First-principles data

Crystal	System	Functional	Shortest Sc-N distance (center to ligand) [Å]	Longest Sc-N distance (center to ligand) [Å]	Smallest N-Sc-N angle [degrees]	Largest N-Sc-N angle [degrees]
gaseous Sc(NCO)3⁺	doublet, cation of: tris(isocyanato)scandium	ωB97X-D3(BJ)	1.904	2.022	75	122